[PBE0-D3(BJ)//ωB97X-D3(BJ)] gas-phase ion-pair formation e⁻ + SeH(NEtMe) → SeH⁻ + NEtMe⁺ (rearranged) + e⁻ (remark: not checked against measurements): thermochemical onset at 0 K = 5.12 eV
[HSE06 on r²SCAN geometries] amorphous In-Zn-O with In:Zn = 1:1, Zn atom (neighbours O at 1.92, 1.97, 2.00 and 2.18 Å; H at 1.72 Å; nearest metal Zn at 2.95 Å; 1.72 Å from the defect) at interstitial H (charge 0; as H on metal; nearest metals Zn at 1.7 Å, Zn at 1.8 Å, In at 2.4 Å, Zn at 3.2 Å and In at 3.3 Å) (remark: a learned potential made the glass; the structure isn't a minimum in HSE06; the isotropic part lacks core polarization; this form is never the stable one in HSE06): a_iso(⁶⁷Zn) = -49.9 MHz, smallest-magnitude ⁶⁷Zn A-tensor principal component = -37.8 MHz, ⁶⁷Zn hyperfine coupling Ayy (intermediate-magnitude principal value) = -45.2 MHz, ⁶⁷Zn hyperfine principal value (largest in magnitude) = -66.6 MHz
[r2SCAN meta-GGA] a-InGaZnO₄ (cooling rate 270 K/ps), H atom (neighbours Zn at 1.74 Å (which has 4 O), In at 2.06 Å (5 O); nearest O at 2.33 and 2.42 Å) with the most spin in its sphere at interstitial H (charge 0; as H on metal; nearest metals Zn at 1.7 Å, In at 2.1 Å, Ga at 2.7 Å, Zn at 2.8 Å and Ga at 3.0 Å) (remark: a learned potential made the glass; the structure isn't a minimum in HSE06; this form is never the stable one in HSE06): local s spin magnetization inside the PAW sphere = 0.185 electrons
[RPBE] Al at the coincidence interface of Cu(111) with Si-terminated 3C-SiC(111), one solute atom per 0.72 nm², matched at 13:9 surface cells, rotated by 13.9°, SiC strained by -1.4% and -1.4% (remark: the same calculation in r2SCAN missed its lab check; an idealized interface, with no sites tried inside the SiC; the conductor would break within itself first): Rice-Wang change in cleavage work per impurity atom (negative when embrittling), impurity left on the Cu side of the cleaved interface = -0.02 eV
[r2SCAN meta-GGA] Σ31 (7-32)[11-2] symmetric tilt grain boundary in bcc Ta (remark: not checked against measurements): ideal work of separation referenced to relaxed pristine surfaces = 4.51 J m-2, energy per unit area to cleave the defect-free crystal along the boundary planes = 5.79 J m-2
[ωB97M-V//r²SCAN+rVV10] amorphous Ta₂O₅ with 4.7 OH/nm², reaction Ru(tmm)(CO)3 → Ru(tmm)(CO)2* + CO (Ru(tmm)(CO)3 = tricarbonyl(trimethylenemethane)ruthenium) at a full inhibitor layer of butanethiol (bound by BuSH + OH* → C4H9S* + H2O; 3.1 per nm²), less one molecule per cell,, slab cell with a surface area of 1.27 nm² (remark: not checked against measurements; one patch of a glass that a learned potential made; the slab has a lower form): E(adsorbed products) − E(separated reactants) = 0.43 eV, overall reaction energy, separated reactants to separated products = 0.72 eV
[r2SCAN meta-GGA] Os [P6₃/mmc], freestanding 1.9 nm (10-10) film, 16-atomic-layer slab, Os termination on both sides, each cut 0.79 Å above the adjacent layer, 300 K, current ∥ [1-210] (remark: not checked against measurements; magnetic here, unlike the bulk, perhaps spuriously; functionals differ widely on its moments): ballistic Landauer conductance per unit width at μ − EF = -0.2 eV = 27.6 G₀/nm, ballistic Landauer conductance per unit width at μ − EF = -0.1 eV = 28.9 G₀/nm, ballistic Landauer conductance per unit width at μ − EF = +0.1 eV = 28.6 G₀/nm, ballistic Landauer conductance per unit width at μ − EF = +0.2 eV = 28.7 G₀/nm
[r²SCAN on HSE06 geometries] alpha-Al₂O₃ [R-3c], pair made of a substitutional C impurity at the Al site and a substitutional N impurity at the O site, +1 charge state, S = 1/2, symmetry close to C1 (remark: this charge is never the stable one): net spin magnetization summed over all Al sites = 0.00 electrons, net spin magnetization summed over all C sites = 0.01 electrons, net spin magnetization summed over all N sites = 0.58 electrons, net spin magnetization summed over all O sites = 0.42 electrons
[LAK on r²SCAN geometries] amorphous In-Zn-O with In:Zn = 1:2, H atom (neighbours Zn at 1.70 Å (which has 4 O), In at 1.96 Å (4 O); nearest O at 2.17 and 2.39 Å) at interstitial H (charge 0; as H on metal; nearest metals Zn at 1.7 Å, In at 2.0 Å, Zn at 2.3 Å, In at 2.8 Å and In at 2.9 Å) (remark: a learned potential made the glass; the structure isn't a minimum in HSE06; this form is never the stable one in HSE06): local s spin magnetization inside the PAW sphere = 0.144 electrons
[rev-vdW-DF2//r²SCAN+rVV10] clean Ru(0001) surface, tricarbonyl(trimethylenemethane)ruthenium adsorbed on a full inhibitor layer of C6H6 (bound by C6H6 → C6H6*; 2.5 per nm²), slab cell with a surface area of 1.57 nm² (remark: not checked against measurements): adsorption energy of the intact molecule, negative when bound = -0.43 eV
[r²SCAN+rVV10] TiO₂ in the rutile structure with Al on 2 of the Ti sites and 1 O site left vacant in 12 formula units, relaxed to zero stress, lowest-energy configuration sampled (remark: not checked against measurements): energy relative to 0.833 rutile TiO2 + 0.083 corundum Al2O3 = 154.6 meV per formula unit
[r²SCAN (VASP)] Ge [Fd-3m], Al solute atom at an Ge lattice site, coherent TB on (111),, net charge 0, dopant plus its carrier, as at high doping levels: relaxation volume far from the fault = 2.4 Å³